DFT results

Calculations on trigonal SrPtTeO6 (space group P312) (under biaxial strain of -1.5% in the (0001) plane) with vdW-DF3-opt1 yield a cell volume per atom of 14.0 Å^3/atom.

With DFT (PBEsol), we obtain for ScBSe3 (space group R-3c) an electron band mass of 0.73 m_e.

With PET-OMAD-S+D3(BJ) (machine-learned potential), we obtain for CdSiN2 (space group I-42d) (at 8 GPa) (remark: without LO-TO splitting) a highest-frequency Γ mode without LO–TO splitting of 943 cm-1.

Calculations on hexagonal Mn3Ge (space group P63/mmc) (-1.5% uniaxial strain along [0001]) with hybrid DFT (HSE06) yield a magnetic moment of 3.16 Bohr magnetons per atom. As measured, unstrained Mn3Ge (D0_22, I4/mmm) has a saturation moment per atom of 0.23 μB (298 K, composition Mn3.4Ge).

With DFT (PBEsol), we obtain for trigonal CsInTe (space group P3m1) an electron band mass of 0.47 m_e.

Calculations on CsCaCl3 (space group P4/mbm) with TASK yield a theoretical Eg of 7.43 eV.

With RS-DDH, we obtain for cubic KSrRhH6 (space group F-43m) (under biaxial strain of +1% in the (110) plane) a theoretical direct band gap of 5.604 eV.

With mBEEF, we obtain for Fr2CuAgTiTe4 (space group C222) a theoretical Eg of 1.33 eV.

Calculations on rhombohedral Sr4N2ClI (space group R-3m) with r²SCAN+D4 (remark: doubtful: it includes the strain energy of another functional's geometry) yield a formation energy from the elements of -1.59 eV/atom.

Calculations on rhombohedral Pt2Co3 (space group R-3m) with optB88-vdW yield a magnetic moment of 1.15 Bohr magnetons per atom.

With BEEF-vdW, we obtain for tetragonal Y2ScZn3 (space group P4/mmm) a formation energy from the elements of -0.37 eV/atom.

With DFT (r2SCAN), we obtain for α-Ga4GeO8 (space group C2/m) (remark: without LO-TO splitting) a highest-frequency Γ mode without LO–TO splitting of 821 cm-1.

Calculations on rhombohedral In3Al2P3As2 (space group R3m) (at 6 gigapascals) with DFT (r2SCAN) (remark: without LO-TO splitting) yield a highest-frequency Γ mode without LO–TO splitting of 476 cm-1.

Calculations on orthorhombic SrAu2InSn (space group Imm2) with DFT (PBEsol) (remark: without LO-TO splitting) yield a highest-frequency Γ mode without LO–TO splitting of 180 cm-1.

Calculations on orthorhombic HfPd2 (space group Immm) (keeping the TaPd2 lattice) with DFT (r2SCAN) yield a mean nearest-neighbor separation of 2.775 angstrom and an avg. NN distance at the Hf site (12 neighbors) of 2.802 angstrom.

Calculations on tetragonal CsLiMgS2 (space group I-4m2) with DFT (r2SCAN) yield a formation energy from the elements of -1.61 eV/atom.

Calculations on tetragonal CaMg2NP (space group P4/mmm) with DFT (PBEsol) (remark: without LO-TO splitting) yield a highest-frequency Γ mode without LO–TO splitting of 554 cm-1.

With hybrid DFT (HSE06), we obtain for RhIn2 (space group Cmc21) (-1.5% uniaxial strain along [001]) a lowest Γ-point phonon frequency excluding acoustic modes (imaginary reported as negative) of 31.84 cm-1.

Calculations on hexagonal KLuO2 (space group P63/mmc) (shear strain of +6.75% between the [1-100] and [11-20] directions) with AM05 yield an energy difference ΔE with respect to the unstrained lattice of 16.48 meV atom⁻¹ and a shearing stress of 5.136 GPa.

With DFT (PBEsol), we obtain for Ca2La4Pb2ON (space group I4/mmm) a formation energy from the elements of -1.25 eV/atom.

Calculations on Li2Po (space group Fm-3m) with DFT (r2SCAN) yield a lattice constant a of 6.708 angstrom, a volumetric mass density of 4.904 g/cm³, a mean nearest-neighbor separation of 2.905 angstrom and a mean Po–neighbor distance (8 nearest neighbors) of 2.905 angstrom.

With DFT (PBEsol), we obtain for cubic CdPb3Se4 (space group Pm-3m) a density of states within about 0.4 eV of the Fermi energy of 0.155 states/eV per atom, a GH of 28.20 GPa, a Young's modulus E in the Hill approximation of 72.49 GPa, a highest Γ-point phonon frequency of the simulation cell of 110.0 cm-1, a Hill-averaged Poisson ratio of 0.285 and a polycrystalline longitudinal sound velocity of 3.408 km/s.

Calculations on rhombohedral AgCuF6 (space group R-3) with SevenNet-0 (machine-learned potential) yield a GH of 13.30 GPa, a Young's modulus E in the Hill approximation of 32.66 GPa, a second-order elastic constant C11 of 31.24 GPa, a second-order elastic constant C12 of 5.69 GPa, a second-order elastic constant C13 of 17.58 GPa and a second-order elastic constant C33 of 50.17 GPa.

With DFT (PBEsol), we obtain for InAl3Sb4 (space group I-42m) a lowest Γ-point phonon frequency excluding acoustic modes (imaginary reported as negative) of 52.17 cm-1.

With DFT (r2SCAN), we obtain for orthorhombic TaWMo2As4 (space group Pmm2) (keeping the TaWMo2P4 lattice) an electron-phonon resistivity at 300 K of 18.7 uOhm cm.

With PET-OMat-S (machine-learned potential), we obtain for tetragonal Sr4As2N (space group I4/mmm) (remark: without LO-TO splitting) a highest-frequency Γ mode without LO–TO splitting of 370 cm-1.

With hybrid DFT (HSE06), we obtain for In2AlSb3 (space group P3m1) (on the lattice of In2GaSb3) a theoretical direct band gap of 0.820 eV.

With DFT (r2SCAN), we obtain for rhombohedral TlAlPAs (space group R3m) a lowest Γ-point phonon frequency excluding acoustic modes (imaginary reported as negative) of 32.12 cm-1.

With hybrid DFT (HSE06), we obtain for SrRhF6 (space group R-3) (remark: doubtful: it relaxed to a cell whose proportions differ from the given one's by over 8%) a cell volume per atom of 18.2 Å^3/atom.

Calculations on cubic MgY3O (space group Pm-3m) with DFT-LDA yield a polycrystalline longitudinal sound velocity of 5.551 km/s, a transverse acoustic velocity vT in polycrystalline form of 3.290 km/s and a Debye temperature (elastic) of 393.4 K.

Calculations on orthorhombic Sr2YScNi4Zn2 (space group C222) (keeping the Sr2YScPt4Zn2 lattice) with OFR2 yield a density of states within about 0.2 eV of the Fermi energy of 0.655 states/eV per atom.

Calculations on monoclinic niobium diphosphide (NbP2) (space group C2/m) (under biaxial strain of -1% in the (001) plane) with HSEsol yield an energy difference ΔE with respect to the unstrained lattice of 3.331 meV atom⁻¹ and a direction-averaged in-plane stress σip (positive for tension) of -3.504 GPa.